Calculated properties

With r2SCAN meta-GGA, we obtain for NaMgZnAlTe$_{4}$ in I$\bar{4}$ a bulk modulus of 37 GPa.

Calculations on LaCeNiCu2 in Cmcm with GGA-PBEsol yield a formation energy of -0.16 eV per atom.

With r2SCAN meta-GGA, we obtain for Ba$_{4}$LaIn$_{2}$SnO$_{10}$ in P4/mmm a net magnetic moment of 0.00 μB per atom.

Calculations on GaSe2 in P-1 with the study of doping limits (r2SCAN+rVV10, against HSE06's band edges) yield a n-type doping limit below the conduction-band bottom of 0.89 eV.

Calculations on ordered Mg$_{0.2}$Cd$_{0.8}$O in I$\bar{4}$ with HSE06 with spin-orbit coupling where it matters, at 300 K yield a density-of-states mass of the electrons in HSE06 of 0.23 mₑ.

With r2SCAN+rVV10, we obtain for NH4Mo3S6·NH3 in P1 a largest atomic moment of 0.45 μB, a magnetisation of 0.00 T and a lead of parallel spins over the best other order of -10 meV per magnetic atom.

With r2SCAN meta-GGA, we obtain for RhZnSb in F-43m a shear modulus of 23 GPa and a Young's modulus of 66 GPa.

Calculations on Li$_{2}$Ca$_{2}$Sn$_{2}$Te$_{5}$ in P$\bar{3}$m1 with r2SCAN meta-GGA yield a formation energy of -1.10 eV per atom.

With r2SCAN meta-GGA, we obtain for Ni$_{16}$Pt$_{15}$AuGe$_{7}$Si$_{24}$B in P1 a net magnetic moment of 0.00 μB per atom.

With GGA-PBEsol, we obtain for RbKBa$_{5}$Nb$_{8}$O$_{26}$ in P4/mmm (compare: mixture) a volume in PBEsol of 15.49 Å³ per atom and a formation energy in PBEsol of -2.847 eV per atom.

Calculations on PbCu7Mn4AlGe3Se16 in P1 with r2SCAN meta-GGA yield a formation energy of -0.49 eV per atom.

Calculations on Co3Ni2Pd in C2/m with r2SCAN meta-GGA yield a shear modulus of 91 GPa and a Young's modulus of 237 GPa.

With r2SCAN meta-GGA, we obtain for In2W3O12 in Ia-3d a density of 5.51 g/cm³, an energy above competing phases of 55 meV/atom and a cohesive energy of 5.82 eV/atom.

Calculations on a Ga$_{2}$Te$_{2}$S(021) slab in Cc with r2SCAN+rVV10 yield a surface energy of 0.53 J/m².

With r2SCAN+U, we obtain for CdV$_{7}$F$_{16}$ in Immm (remark: the magnetic order is undecided) a net magnetic moment of 0.12 μB per atom.

With r2SCAN meta-GGA, we obtain for CrNb$_{4}$S$_{4}$ in I4/m a volume of 16.6 Å³ per atom.

With r2SCAN meta-GGA, we obtain for a neutral nitrogen vacancy defect in Li$_{7}$Zn$_{8}$N$_{8}$ in F$\bar{4}$3m (N-rich growth conditions) a formation energy of -0.07 eV.

With r2SCAN meta-GGA, we obtain for FeGaAlSe$_{4}$ in I$\bar{4}$ a net magnetic moment of 0.00 μB per atom.

Calculations on ordered NaSe$_{0.5}$S$_{0.5}$ in P$\bar{6}$m2 with HSE06 hybrid DFT yield a theoretical least direct gap of 1.76 eV and a theoretical band gap with spin-orbit coupling of 1.65 eV.

With an optimally tuned hybrid (PBE-based), we obtain for LiZn$_{2}$BS$_{4}$ in Pmc2$_{1}$ a tuned share of exact exchange at short range of 33.0 % and a spread of the Wannier function that it's tuned on of 1.90 Å².

Calculations on Y$_{2}$Ta$_{2}$O$_{5}$N$_{2}$ in I4$_{1}$/amd with r2SCAN meta-GGA yield a formation energy of -2.90 eV per atom.

Calculations on LiMg$_{14}$InSeS$_{15}$ in Cm with HSE06 hybrid DFT yield a theoretical band gap of 3.89 eV.

With r2SCAN meta-GGA, we obtain for TiTaAl2 in P4/mmm a shear modulus of 81 GPa and a Young's modulus of 204 GPa.

Calculations on Na3OCl in Pm-3m with GW (G₀W₀@r2SCAN) yield a theoretical band gap of 4.81 eV.